{"formula": "TaSbO5", "sg": "Amm2", "xc": "PET-MAD-S 1.6 (machine-learned potential)", "volume per atom [Å³ per atom]": 13.7}
{"formula": "Li4AgI5", "sg": "R-3m", "xc": "DFT (PBE)", "volume per atom [Å³ per atom]": 27.8}